First-principles data

At the HSE level, a (100)-oriented O2Sc2Sn surface (space group I4/mmm) (7.1 Å slab) shows a computed bandgap energy of 0.0 eV. At the HSE03 level, Hf3C2 (space group C2/m) shows a computed bandgap energy of 0.0 eV. At the HSE level, a (11-20)-oriented AlCrN2Ti4 surface (space group P-6m2) (5.9 Å slab) (remark: doubtful) shows a computed bandgap energy of 0.0 eV. At the HSE level, a (010)-oriented As2In2ORb2 surface (space group C2/m) (8.6 Å slab) shows a computed bandgap energy of 1.4 eV. At the N12-SX level, Ge3NiPt2Ti3 (space group P3m1) shows a computed bandgap energy of 1.3 eV. At the HSE06+D3(BJ) level, Mo3Nb2Se10 (space group Cm) shows a computed bandgap energy of 0.0 eV. According to HSEsol, a (100)-oriented InNi2Pu2 surface (space group P4/mbm) (10.6 Å slab) (remark: not the ground state) has a computed bandgap energy of 0.0 eV. At the HSE level, a (100) film of Ca2CuFeO3S (about 8 Å thick) (remark: doubtful) shows a computed bandgap energy of 1.0 eV. At the r²SCAN level, a (001)-oriented GeTi2 surface (space group I4/mmm) (7.1 Å slab) shows a computed bandgap energy of 0.0 eV. At the r²SCAN level, Cu2HfS3 (space group P2_1/m) shows a computed bandgap energy of 0.7 eV. At the OFR2 level, KMgSbBr5Cl (space group P1) shows a computed bandgap energy of 3.1 eV. According to r²SCAN, a (11-20)-oriented Ag2Cl6MnPb surface (space group R-3) (13.3 Å slab) has a computed bandgap energy of 3.0 eV. According to HISS, a (11-20)-oriented ordered Hf0.5Ti0.5Pd2Al surface (space group P-6m2) (8.4 Å slab) has a computed bandgap energy of 0.0 eV. At the LDA level, a (110)-oriented Co2MgNb surface (space group Fm-3m) (4.2 Å slab) shows a computed bandgap energy of 0.0 eV. At the HSEsol level, a (11-20)-oriented Sb2SrTi surface (space group R-3m) (4.1 Å slab) shows a computed bandgap energy of 1.3 eV. According to B3LYP, Cd2SSe (space group R3m) has a computed bandgap energy of 1.9 eV. According to HSE, a (10-10)-oriented Cu2LaMg surface (space group P6_3/mmc) (11.9 Å slab) has a computed bandgap energy of 0.0 eV. At the rev-vdW-DF2 level, the (11-20) surface of BaAuSn (space group P63/mmc) (7.0 Å film) shows a computed bandgap energy of 0.0 eV. At the HSE12 level, a (100)-oriented KNa2P surface (space group Pmmn) (4.9 Å slab) shows a computed bandgap energy of 0.8 eV. At the N12-SX level, ordered Zn0.25Cd0.25Hg0.5Te (space group P-42m) shows a computed bandgap energy of 0.7 eV. According to HISS, the (11-20) surface of Ge6SiC (space group R3m) (7.6 Å film) has a computed bandgap energy of 0.7 eV. According to HSE, a (101)-oriented Ag2Au4Ca surface (space group I4/mmm) (8.5 Å slab) has a computed bandgap energy of 0.0 eV. At the HSE level, a (11-20)-oriented C2InNb4Ni surface (space group P-6m2) (7.8 Å slab) shows a computed bandgap energy of 0.0 eV. According to HSE12s, a (11-20)-oriented AgPd5Sn3 surface (space group P6_3/mcm) (7.9 Å slab) has a computed bandgap energy of 0.0 eV. According to HISS, Pd5Se4 (space group P2_1/c) has a computed bandgap energy of 0.0 eV. According to HSE, a (100)-oriented Au2EuGe2 surface (space group I4/mmm) (8.8 Å slab) has a computed bandgap energy of 0.0 eV. At the evGW0@PBEsol level, K2AgBr5 (space group I4mm) shows a computed bandgap energy of 1.0 eV. At the HSEsol level, the (100) surface of Ru3Rh (space group Imm2) (5.4 Å film) shows a computed bandgap energy of 0.0 eV. According to HSE, ordered CdSi0.5Ge0.5P2 (space group I-4) has a computed bandgap energy of 2.1 eV. At the r²SCAN level, MgLaCu2Al (space group I-4m2) shows a computed bandgap energy of 0.0 eV. At the HISS level, a (110)-oriented Au3Ca2Sr surface (space group P4/mmm) (12.9 Å slab) shows a computed bandgap energy of 0.0 eV. At the B3LYP level, ordered CsNa0.5Li0.5Te (space group P-4m2) shows a computed bandgap energy of 3.5 eV.